At the r2SCAN level, a Co3Be2Al(11-21) slab (No. 164) (no spin) shows a specific surface energy of 3.0 J m-2.
At the r2SCAN level, the (001) surface plane of cerussite (lead carbonate) shows a specific surface energy of 0.3 J m-2.
At the r2SCAN level, the (301) surface of CaAl2S4 (Pnma) shows a specific surface energy of 0.5 J m-2.
According to r²SCAN+rVV10, the (102) surface of NiRuTe4 (P21/c) has a specific surface energy of 0.9 J m-2.
According to r2SCAN, a Ga7Al7BiAs13(12-38) slab (No. 146) has a specific surface energy of 0.7 J m-2.
According to r²SCAN+rVV10, a NiTe3(201) slab (No. 10) (no spin) has a specific surface energy of 0.4 J m-2.
According to r2SCAN, a TaW2B3(131) slab (No. 63) has a specific surface energy of 2.6 J m-2.
At the r2SCAN level, a MgHfZr4N6(10-14) slab (No. 164) shows a specific surface energy of 1.5 J m-2.
According to r2SCAN, a Zr4Mn3Fe3Co2(02-21) slab (No. 166) has a specific surface energy of 2.2 J m-2.
According to r2SCAN, a Zr3Si2(100) slab (No. 127) has a specific surface energy of 2.2 J m-2.
At the r2SCAN level, the (110) surface of Mg2RhTiTaO8 (C2) (remark: may be polar) shows a specific surface energy of 1.3 J m-2.
According to r2SCAN, a Rh3Cu2Al4(001) slab (No. 139) has a specific surface energy of 1.9 J m-2.
At the r2SCAN level, the (100) surface of Na3La(O2)3 (P213) shows a specific surface energy of 0.5 J m-2.
At the PBEsol level, a Th2O2S(10-12) slab (No. 164) shows a specific surface energy of 1.1 J m-2.
At the PBEsol level, a Zr30BeIn4Bi18N(10-11) slab (No. 157) shows a specific surface energy of 1.3 J m-2.
At the r²SCAN+rVV10 level, the (21-30) surface of Mg3In4 (R-3) shows a specific surface energy of 0.6 J m-2.
According to r2SCAN, a Mg4InGa7Te16(11-1) slab (No. 1) has a specific surface energy of 0.4 J m-2.
At the r2SCAN level, a Na2TlVO4(101) slab (No. 121) shows a specific surface energy of 0.3 J m-2.
At the r2SCAN level, a ScZr7Al6(20-23) slab (No. 187) shows a specific surface energy of 1.9 J m-2.
According to r2SCAN, a Ba4Zn4Ge19(10-11) slab (No. 161) has a specific surface energy of 0.7 J m-2.
At the r²SCAN+rVV10 level, a Cs2GeCl4(001) slab (No. 62) (another cut) shows a specific surface energy of 0.2 J m-2.
According to r2SCAN, a TlMg3Zn8Te12(1-10) slab (No. 1) has a specific surface energy of 0.3 J m-2.
According to r2SCAN, a Ta3Be2Si(001) slab (No. 63) has a specific surface energy of 3.0 J m-2.
According to r²SCAN+rVV10, the (001) surface of CePa3C4 (P4/mmm) has a specific surface energy of 1.2 J m-2.